Q: What does GGA-PBEsol give for ZrCo2P2 in I4/mmm?
A: The elastic tensor component C13 is 157.0 GPa, the elastic tensor component C33 is 358.9 GPa, the elastic tensor component C44 is 106.1 GPa, the maximum spin magnetic moment on a single atom is 0.488 μ_B, the ν_H is 0.279 and the longitudinal sound speed in the polycrystalline material is 7.093 km s⁻¹.

Task: estimate the GGA-PBEsol result for tetragonal GaAl2P2As in No. 119.
Answer: elastic tensor component C13 60.13 GPa, elastic tensor component C33 123.0 GPa, elastic tensor component C44 58.02 GPa, ν_H 0.264, empirically estimated Vickers hardness 6.856 GPa and longitudinal sound speed in the polycrystalline material 6.441 km s⁻¹

Task: estimate the GGA-PBEsol result for tetragonal MgAuZn2 in No. 123.
Answer: elastic tensor component C13 76.27 GPa, elastic tensor component C33 123.2 GPa, elastic tensor component C44 31.57 GPa, ħω_p (directional average) 8.939 eV, basal-plane Drude plasma energy ħω_p 9.048 eV and Drude plasma energy ħω_p along the c axis 8.716 eV

Q: What does DFT-LDA give for tetragonal ordered Cs1.5Rb0.5Te in No. 115?
A: The elastic tensor component C13 is 10.45 GPa, the elastic tensor component C33 is 20.19 GPa, the elastic tensor component C44 is 3.92 GPa, the ν_H is 0.358, the longitudinal sound speed in the polycrystalline material is 2.229 km s⁻¹ and the S-wave velocity of the polycrystalline material is 1.047 km s⁻¹.